PBEsol+DMFT run on Pt4Ti in I4/m finished: calculated energy band gap = 0.00 eV